Calculated properties

- CsRb2AuF4 in Imm2: DFT-r2SCAN calculated smallest direct gap 1.506 eV